Calculated properties

Task: estimate the LC-ωPBE-D3(BJ)/SMD//B3LYP-D4 result for the aqueous cleavage of the Si-Cl bond of Si(SiH3)3-Cl (a cluster model of silicon after a halogen's etch) by HO2⁻ (keeping its O-O bond) (3 extra explicit H2O, [etchant] = 1 M, associative pathway) (remark: this method missed its lab check; the change with temperature is unreliable; rough, as its top isn't a saddle).
Answer: decadic logarithm of the Eyring–Polanyi rate per bond in s⁻¹ at 80 °C with etchant at 1 mol dm⁻³ 8.8

Task: estimate the PBEsol on r2SCAN geometries result for an Ir atom inserted into amorphous Y2Si2O7 (EF at midgap) (remark: not checked against measurements; a learned potential made the glass).
Answer: equilibrium charge state 1 e

Task: estimate the PBEsol on HSE06 geometries result for a Pt dopant on a Ga site (Pt_Ga) in β-Ga2O3 in #12 (net charge 0, electron spin 1/2, host Ga site with 6 bonds to O averaging 2.00 Å, symmetry close to C1).
Answer: total gallium spin population 0.02 electrons, total oxygen spin population 0.41 electrons and total platinum spin population 0.57 electrons

Q: What does r2SCAN+rVV10 give for a shorted metal-ferroelectric-metal structure of Pca2_1 Hf0.5Zr0.5O2(111) with Ru(0001) as top and bottom electrodes (6 cation planes thick, ordered alloy, hcp Ru strained to fit the film, abrupt single-domain model, polarization counted from cubic fluorite, with Hf in place of all the outermost cations at its top interface, polarized away from the top interface, at the interface that the polarization points toward) (remark: not checked against measurements)?
A: The areal density of O(film)–Ru(electrode) contacts is 6.6 per nm², the minimum O(film)–Ru(electrode) interatomic distance d_min is 2.04 Å, the average O(film)–Ru(electrode) bond length is 2.09 Å, the areal density of Zr(film)–Ru(electrode) contacts is 17.7 per nm², the minimum Zr(film)–Ru(electrode) interatomic distance d_min is 2.95 Å and the average Zr(film)–Ru(electrode) bond length is 3.40 Å.

Q: What does DFT-r2SCAN give for In-substituted CdTe (F-43m, 3.12% In occupancy on the Cd site, 4.5×10²⁰ cm⁻³) (periodic impurity array (q = 0), undoped r2SCAN+rVV10 latt. params., w/o SOC) (remark: not checked against measurements; its carriers are neither clearly free nor bound)?
A: The mag. moment/dopant is 0.67 μ_B, the magnetisation projected onto the In atom is 0.18 μ_B and the magnetic moment μNN on the neighbors of In is 0.28 μ_B.

Q: What does r2SCAN ΔSCF on r2SCAN+rVV10 geometries give for a Mo atom (bonded to 12 C, and to Si of the surface) of intact adsorbed Mo(C6H6)2 on dried amorphous SiO2, with strained, exposed Si and 1.4 free OH per nm² (coverage 0.69 per nm²) (remark: not checked against measurements; one small patch, and a learned potential made the glass; the surface is metastable, as it has a lower form; less sure for a transition metal in a compound)?
A: The Mo 3d5/2 XPS peak shift in binding energy, referenced to Mo with 12 bonded C neighbours in Mo(C6H6)2 vapour is 1.84 eV, the initial-state contribution to the Mo 3d5/2 core-level shift relative to Mo bonded to 12 C in gas-phase Mo(C6H6)2 is 2.78 eV and the electronic relaxation part of the molybdenum 3d5/2 XPS shift, referenced to Mo attached to 12 C in Mo(C6H6)2 vapour is -0.94 eV.

Q: What does ωB97M-V/SMD//B3LYP-D4 with no outer waters give for [TeO(C6H5O7)(OH)3]²⁻ dissolved in water (octahedral, singlet, ligand bound by 1 alcohol O and 1 carboxyl O, protonated at carboxyl O; ligand, in any protonation state: citrate)?
A: The HOMO level is -9.678 eV, the E(LUMO) (may correspond to a diffuse state) is -0.158 eV, the implicit-solvent free energy of solvation is -735.0 kJ/mol and the total dipole moment (COM origin) is 12.27 D.

Task: estimate the r2SCAN ΔSCF on r2SCAN+rVV10 geometries result for an N atom (bonded to 5 Ta of the surface) of reacted NF3 (split into N (on Ta) and 3 × F (on Ta)) on bare Ta(110) surface (areal coverage of 0.81 per square nanometer) (remark: its lab check passed, but had no case like this; other products may be lower).
Answer: BE(N 1s) relative to the Fermi edge with single-line experimental calibration 397.30 eV

Task: estimate the harmonic transition-state theory on rev-vdW-DF2 result for the Ru(acac)2(CO)2* → Ru(CH3C(O)CHC(CH2)O)(acac)(CO)2* + H* step on ruthenium (10-15) bearing 10.6 adsorbed B atoms per nm² (1.69 nm² cell, acac: acetylacetonate) (remark: this method missed its lab check on clean surfaces' barriers; the surface itself rearranges; the search may have missed a lower arrangement of the layer; may be too fast, as any rise to the separated fragments isn't counted).
Answer: log10 of the forward rate constant in s⁻¹ at 200 °C 9.5, log10 of the forward rate constant in s⁻¹ at 300 °C 10.0 and log10 of the forward rate constant in s⁻¹ at 400 °C 10.5

Task: estimate the r2SCAN on HSE06 geometries result for the vacancy–Si complex (V_O–Si_Hf) in polar orthorhombic HfO2 in #29 (charge -1, spin 1/2, on the O site with 3 Hf at a mean 2.10 Å, about C1 symmetry, nucleus: O with 1 Si at 1.75 Å and 2 Hf at 2.08 to 2.24 Å, 1.75 Å from the atom with the most spin) (remark: the electron may be partly the host's own; in a test radical the isotropic part was over 25% off the all-electron value).
Answer: isotropic hyperfine parameter a for ¹⁷O -20.6 MHz and anisotropic ¹⁷O hyperfine coupling constant b (A∥ = a + 2b) -5.40 MHz

Task: estimate the r2SCAN+rVV10 result for MoTe2 (2H polytype, P63/mmc) containing 5.4×10²⁰ V atoms per cm³ on 4.17% of its Mo lattice sites (layered bulk crystal, neutral dopants repeated periodically, lattice constants of the undoped crystal (r2SCAN+rVV10), site symmetry -6m2) (remark: not checked against measurements).
Answer: average bond length around V 2.685 Å, off-centre displacement of vanadium 0.00 Å and average distance from the original host atom to its nearest neighbors before substitution 2.722 Å

Q: What does rev-vdW-DF2 give for the reaction Mo((CH3)3CN)2(N(CH3)2)2* → Mo((CH3)3CN)2(CH3NCH2)(N(CH3)2)* + H* on Si-terminated Mo3Si(110) (remark: this method missed its lab check)?
A: The activation energy from the adsorbed reactant is 0.92 eV.

Q: What does LAK on r2SCAN geometries give for a Ga atom (bonded to 4 O; 2.54 Å from the defect) at interstitial H (charge -1; as H on metal; nearest metals In at 1.8 Å, In at 2.3 Å, Ga at 2.5 Å, In at 3.2 Å and Ga at 3.5 Å) in amorphous InGaO_x (In/Ga = 2/1) (remark: such values missed their lab check; a learned potential made the glass; usually not the lowest form at this charge)?
A: The C_Q (e²qQ/h) of ⁷¹Ga is 18.8 MHz.

Task: estimate the optB88-vdW//rev-vdW-DF2 result for the reaction H2* + Cl* → HCl* + H* on Sc/Si-terminated ScSi(010) (axes c < a < b) (remark: the same calculation in rev-vdW-DF2 missed its lab check; freeing the products takes more than this barrier; probably too high; no saddle, and the path may rise further; a reactant or product has no intact minimum).
Answer: E_max(proposed path) − ΣE(separately adsorbed reactants) 2.05 eV

Task: estimate the harmonic transition-state theory on rev-vdW-DF2 result for Ir(CH2CHCH2)3(a) → Ir(CH2CHCH2)2(CH2CCH2)(a) + H(a) on the Ir(111) surface with a preadsorbed oxygen density of 7.4 atoms/nm² (1.61 nm² surface supercell) (remark: this method missed its lab check on clean surfaces' barriers; the barrier may be far too high, as the path may not begin at the reactant's lowest pose; any barrier to entering the layer is left out; may be too fast, as any rise to the separated fragments isn't counted).
Answer: log₁₀ of the reaction probability per gas-surface collision at 300 °C, without blocking by the layer -0.1

Q: What does RPBE give for diffusive transport of silicon along the Al(111)/TiN(111) coincidence interface (TiN terminated by Ti) (lattices matched 13:12 by surface cells, in-plane rotation 16.1°, TiN lattice strained to fit by -1.7% and -1.7%) (remark: the same calculation in r2SCAN missed its lab check; an idealized interface)?
A: The migration energy of the substitutional silicon–aluminum vacancy complex along [-101] is 0.81 eV and the migration energy of the substitutional silicon–aluminum vacancy complex along [1-21] is 0.81 eV.

Q: What does optB88-vdW//rev-vdW-DF2 give for Ni(CO)4 adsorbed on Al/Ni-terminated NiAl(110) precovered with 4.3 CO per nm² (0.94 nm² cell) (remark: the same calculation in rev-vdW-DF2 missed its lab check on clean surfaces; an adsorbed state may be short-lived; it may split as it lands)?
A: The adsorption energy, with more negative values meaning stronger binding is -1.39 eV and the change in adsorbate binding energy from the clean surface (positive = weakened, negative = strengthened) is 0.27 eV.

Q: What does PBEsol at r2SCAN's lattice give for S on C's site next to interstitial H in C in Fd-3m (charge -1, Cs symmetry, local vibrational mode: the 3rd highest of 3, a bend or wag of H across its bond to S)?
A: The harmonic vibrational frequency is 1678 cm⁻¹.

Q: What does DFT-r2SCAN give for an O vacancy holding one H in amorphous In-Sn oxide (In:Sn = 5:1) (remark: a learned potential made the glass; not checked against measurements; in r2SCAN it would probably ionise first at some sites)?
A: The standard deviation over sites of the lowest single-hop barrier, charge +1, from H on metal to a hydroxyl is 0.38 eV.

Q: What does RPBE on r2SCAN geometries give for vacancy-mediated migration of Hf in titanium nitride (Ti2N) in #136 (replacing titanium, with a titanium-site vacancy as its partner) (remark: not checked against measurements; activation energies built on it missed their lab check)?
A: The migration energy along [001] is 2.28 eV, the upper bound on the 3D migration barrier is 2.31 eV and the peak energy of the highest impurity–vacancy exchange step, measured from the most strongly bound impurity–vacancy pair is 2.23 eV.

Task: estimate the r2SCAN on r2SCAN+rVV10 geometries result for a surface Zn atom (bonded to 4 O; 1.3 Å below the adsorbate-free surface's top heavy atom; one of 4 alike) beside intact adsorbed SiF4 on hydroxyl-covered wurtzite-type ZnO(0001) bearing 5.6 bridge-bonded OH groups per square nanometer (areal coverage of 0.92 per square nanometer) (remark: the slab has an unscreened polarization field; a bond of the surface opens).
Answer: Q_Bader of Zn (ground state) 1.28 e, Bader charge on Zn in the core-hole state, including the charge of the hole 1.86 e and range (max − min) of Zn 2p3/2 shifts over like atoms in the initial-state approximation 0.32 eV

Task: estimate the LAK on r2SCAN geometries result for a Zn atom (neighbours O at 1.91, 1.93, 2.07 and 2.11 Å; nearest metal Zn at 2.88 Å; 6.22 Å from the defect) at an O vacancy holding one H (charge 0; as H on metal; the missing O was bonded to 1 In, 1 Ga and 2 Zn; nearest metals Ga at 1.9 Å, Zn at 2.0 Å, Zn at 2.3 Å, In at 2.8 Å and Ga at 3.6 Å) in amorphous phase of In-Ga-Zn-O with 1:3:6 cation stoichiometry (remark: a learned potential made the glass; it may ionize in a larger cell; this form is never the stable one in HSE06).
Answer: l = 0 component of the spin population in the atom's PAW augmentation sphere 0.006 electrons, p component of the local spin magnetization in the PAW sphere 0.007 electrons and net spin of d character in the atom's projector augmented-wave sphere 0.003 electrons

Q: What does transition-state theory with Eckart tunneling on ωB97M-V//ωB97X-D3(BJ) give for the abstraction (PhEt)Ru(C4H6) + Br → Ru(cyclo[C(CHCH3)CHCHCHCHCH])(CH2CHCHCH2) + HBr in the gas phase (PhEt: ethylbenzene) (remark: not checked against measurements; the pair may be trapped as a complex)?
A: The log10 rate constant (cm3 molecule-1 s-1, 100 °C, high-P limit) is -12.4, the log10 rate constant (cm3 molecule-1 s-1, 200 °C, high-P limit) is -12.3, the log10 rate constant (cm3 molecule-1 s-1, 300 °C, high-P limit) is -12.2 and the log10 rate constant (cm3 molecule-1 s-1, 400 °C, high-P limit) is -12.1.

Q: What does ωB97M-V with measured sublimation enthalpies give for the reaction MoCp2Cl2(g) + 2 CH3CH2OH(g) → Mo(s) + 2 CpH(g) + 2 CH3CHO(g) + 2 HCl(g) (remark: this method missed its lab check)?
A: The ΔrH(298 K) is 1.95 eV.